Compound; Case; Method; Remark; Result
amorphous indium gallium zinc oxide with an atomic ratio of In:Ga:Zn = 4:2:3; "O atom (neighbours Zn at 2.16 Å (which has 5 O), In at 2.18 Å (5 O), In at 2.20 Å (5 O), In at 2.26 Å (5 O); 2.82 Å from the defect) at an O vacancy (charge +1; the missing O was bonded to 4 In; nearest metals In at 2.2 Å, In at 2.3 Å, In at 2.4 Å, In at 2.5 Å and In at 3.2 Å)"; DFT-r2SCAN; "a learned potential made the glass; it may ionize in a larger cell; this form is never the stable one in HSE06"; "s-like net spin within the atom's PAW radius 0.008 electrons; α minus β p-electron population in the atom's PAW sphere 0.030 electrons"
Co at a (20-21)[1-210] STGB in hcp Ru; on Ru sites, solute coverage 1.39 atoms/nm²; PBEsol + Landauer transport; "the same calculation in r2SCAN missed its lab check on pure metals' clean boundaries; what a magnetic solute adds depends strongly on the functional; the functionals differ on the solute's moment; may not be converged; its magnetic state is unsure"; "spin-up resistance-area product 0.975 fΩ m²; AR_↓ 0.975 fΩ m²"